Calculated properties

orthorhombic W₂MoO₉ (No. 65) was studied in MS2, where its calculated VBM–CBM gap equals 0.39 eV.